Computed values

Measurements on CsLaZnTe3 (Cmcm) find a density of 5.248 g/cm³ (orthorhombic, 153 K, calculated from X-ray cell).
Q: What does r²SCAN+rVV10 give for orthorhombic CsLaZnTe3 in Cmcm?
A: The density is 5.22 g/cm³, the energy above competing phases is -3 meV/atom and the cohesive energy is 3.72 eV/atom.

Task: estimate the DFT (r2SCAN) result for trigonal SrTiTa2S6 in P-31m.
Answer: density 5.10 g/cm³, cohesive energy 5.53 eV/atom and states at Fermi level 0.58 per eV per atom

Q: What does DFT (r2SCAN) give for tetragonal Ta2Se in P4/nmm?
A: The density is 12.50 g/cm³, the cohesive energy is 6.67 eV/atom and the states at Fermi level is 0.679 per eV per atom.

Task: estimate the DFT (r2SCAN) result for tetragonal NaPt2H6 in P4/mmm.
Answer: density 8.17 g/cm³, energy above competing phases 21 meV/atom, cohesive energy 3.14 eV/atom and states at Fermi level 0.12 per eV per atom

Q: What does DFT (r2SCAN) give for Er2CBi in P63/mmc?
A: The density is 10.55 g/cm³, the energy above competing phases is 10 meV/atom and the states at Fermi level is 0.25 per eV per atom.

Q: What does DFT (r2SCAN) give for cubic NaPtTl in F-43m?
A: The density is 9.92 g/cm³, the cohesive energy is 3.12 eV/atom and the states at Fermi level is 0.381 per eV per atom.

Task: estimate the r²SCAN+rVV10 result for NdPt6B2 in P6/mmm.
Answer: density 14.94 g/cm³, energy above competing phases -56 meV/atom and states at Fermi level 0.31 per eV per atom

Q: What does DFT (r2SCAN) give for SrLaBr5 in Cc?
A: The density is 4.63 g/cm³, the energy above competing phases is 24 meV/atom and the cohesive energy is 4.10 eV/atom.

As measured, HfO2 (P21/c) has a density of 10.3 g/cm³ (monoclinic, powder) and a cohesive energy of 7.6959 eV per atom (monoclinic, 0 K).
Q: What does DFT (r2SCAN) give for baddeleyite-type HfO2?
A: The density is 10.10 g/cm³, the energy above competing phases is -389 meV/atom and the cohesive energy is 7.82 eV/atom.

In the lab, BAs (F-43m) shows a density of 5.22 g/cm³.
Task: estimate the DFT (r2SCAN) result for wurtzite BAs in P63mc.
Answer: density 5.21 g/cm³, energy above competing phases 30 meV/atom and cohesive energy 4.62 eV/atom

Q: What does DFT (r2SCAN) give for YTh3C4 in Pm-3m?
A: The density is 9.39 g/cm³, the energy above competing phases is 57 meV/atom, the cohesive energy is 6.92 eV/atom and the states at Fermi level is 0.52 per eV per atom.

Experimentally, KTeF5 (Pbcm) has a density of 3.55 g/cm³ (pycnometry in perfluorotetralin).
Task: estimate the DFT (r2SCAN) result for orthorhombic KTeF5 in Pbcm.
Answer: density 3.58 g/cm³, energy above competing phases -42 meV/atom and cohesive energy 3.65 eV/atom